DFT results

When a free-standing Hf0.5Zr0.5O2 slab (parent phase: monoclinic P21/c, orientation: (001), cation layers: 6) (2×1 cell with Hf and Zr in alternating planes, unpassivated surfaces, 2 Lu replacing Hf and 1 O vacancy per 53-Å² cell, dopants centrally placed) is calculated with r2SCAN+rVV10 (remark: not checked against measurements), the average ECN of Lu is 6.2, the average bond length d_avg at the Lu site is 2.196 Å, the mean Lu Bader charge is 2.11 e, the smallest lutetium–lutetium spacing is 3.46 Å, the minimum distance between Lu and the oxygen vacancy is 2.11 Å and the average bond vector change in regions remote from the dopants is 0.14 Å.